First-principles data

Cs3CuO3 (space group C2/m); r²SCAN; volume 22.6 Å³ per atom